Calculated properties

* Li5Mn6O12 (space group P1): HSE06 formation energy -1.99 eV/atom
* KTe$_3$O$_6$F (space group No. 148): HSE06 calculated bandgap 4.44 eV